Computed values

Au1 Ni2 Pt1 Sc4 (space group R-3m), (11-20) slab, 6.8 Å thin film; HSE06; calculated band gap 0.00 eV
Au4 Hf1 Sc1, film, in (010) orientation,, approximately 9 Å in thickness, {100}-oriented in the parent tetragonal frame, mercury in place of the outermost gold; GAM; density of states within about 0.2 eV of the Fermi level 0.631 states/eV per atom
Hf3 Te2 (space group I4/mmm); optB86b-vdW+U; density of states within about 0.4 eV of the Fermi level 0.666 states/eV per atom
Al5 Ni4 Ti1 (space group P4/mmm); HSE12s; calculated band gap 0.00 eV
As2 In2 Mg1, film, in (10-10) orientation,, thickness t ≈ 10 Å (ordered-cell indices), Tl substitution at the outermost In sites; BEEF-vdW; density of states within about 0.2 eV of the Fermi level 0.612 states/eV per atom
Lu2 O2 Se1 (space group P-3m1), (11-20) slab, 5.6 Å thin film; HSE12; calculated band gap 2.83 eV
L12 Ni3Sn (space group Pm-3m), Ge substituting for Ni, 1 in 24; LDA; density of states within about 0.4 eV of the Fermi level 0.613 states/eV per atom
Hf3 Mn1 Sc3 Se2 (space group P-62m); PBEsol; density of states within about 0.4 eV of the Fermi level 0.960 states/eV per atom
Ti6Ta2Mo (space group P-3), (11-20) surface, 3.9 Å film; r2SCAN; density of states within about 0.2 eV of the Fermi level 1.214 states/eV per atom
Co2 Sc1 Ti1 (space group Fm-3m), (110) slab, 8.5 Å thin film; PBEsol; mean distance to the nearest neighbour 2.444 Å; distance between the film's outermost nuclei 6.918 Å; shortest distance between two atoms 2.349 Å
PdNiTe (space group Pnma); PET-OMat-S (machine-learned potential); volume 17.0 Å³ per atom
KNaSmTaO5 (space group P4/nmm), (100) surface, 5.7 Å film; r2SCAN; electron affinity 3.16 eV
Ca1 Nb2 O6 Sr1 (space group I-42m), Mg_Ca defect, 1 of 4 replaced; PET-MAD-S 1.6 (machine-learned potential); substitution energy 2.20 eV
BaSr4Ca8 (space group C2/m), (100) surface, 18.9 Å film; HSE06; calculated band gap 0.00 eV
Al7 Ca3 Mg2 (space group C2/m), (100) slab, 13.8 Å thin film; r2SCAN (remark: doubtful: it includes the strain energy of another functional's geometry); surface energy 0.88 J/m²
TaO2F (space group Imma); MS-B86bl; calculated widest gap near the Fermi level 2.757 eV; calculated gap between filled and empty levels 2.757 eV [experimental value: TaO2F (Pm-3m): optical gap = 4.1 eV (powder, diffuse reflectance)]
B1 Cu1 S1 Se1 (space group Cc), (010) slab, 3.6 Å thin film; BEEF-vdW; electron affinity 4.03 eV
La3 Pt7 Rh2 (space group C2/m), neutral V_Rh defect, 36-atom simulation cell; PBEsol; density of states within about 0.4 eV of the Fermi level 0.726 states/eV per atom
Ti3PtC2 (space group P63/mmc), Si substituting for C, 1 in 16; r²SCAN+D3(BJ)+SOC (remark: doubtful: it includes the strain energy of another functional's geometry); substitution energy 4.00 eV
TiSnSe4 (space group P2/c), Te substituting for Se (next to 2 Sn and 1 Ti), 12.5% Te; r²SCAN+D3(BJ); lattice constant a 6.189 Å; lattice constant b 7.603 Å; lattice constant c 6.442 Å; mean distance from the doped site to its 3 nearest neighbours 2.873 Å; change in volume per atom 3.184 %
Ir3 La1 Ni2 (space group P6/mmm); TM; density of states within about 0.4 eV of the Fermi level 0.927 states/eV per atom
Ag3 O8 P2 Sc1 (space group C2/m); SevenNet-l3i5 (machine-learned potential); volume 13.2 Å³ per atom
NiSe2 (space group P-3m1), sheet, 2 layers; TASK; density of states within about 0.2 eV of the Fermi level 0.430 states/eV per atom
Al8 C2 O1 S7 (space group Cm); HSE06; calculated band gap 3.12 eV
Ba3 La1 O9 Sn2 (space group P-3m1), Ga_Sn defect, 1 of 4 replaced; WC (remark: doubtful: it includes the strain energy of another functional's geometry); substitution energy 1.25 eV
MoWS3 (space group Pm); LAK (remark: doubtful: it includes the strain energy of another functional's geometry); energy of formation -0.69 eV per atom
Ta1 Zn8 (space group I4/mmm); r2SCAN; lattice constant a 8.205 Å; lattice constant c 3.853 Å; density 9.014 g/cm³; mean distance to the nearest neighbour 2.654 Å; shortest distance between two atoms 2.617 Å
Cd1 S2 Te3 Zn4 (space group R3m), (11-20) slab, 8.3 Å thin film; r²SCAN+D3(BJ)+SOC (remark: doubtful: it includes the strain energy of another functional's geometry); surface energy 0.42 J/m²
TiN3Cl3 (space group P-1), Te substituting for Cl (site 2 of 3), 1 in 12; r²SCAN+D3(BJ); net spin moment of the cell 1 μB; largest spin moment on one atom 0.562 μB
PtAu4Ag4 (space group I4/mmm), (100) surface, 8.5 Å film; PBEsol; calculated band gap 0.00 eV
Cu1 Te2 Zr6 (space group P-62m), (10-10) slab, 6.6 Å thin film; r²SCAN+SOC; calculated band gap 0.00 eV
C1 Nb2 Ti1 (space group P6₃/mmc), (10-10) slab, 5.3 Å thin film; PBEsol; surface energy 2.63 J/m²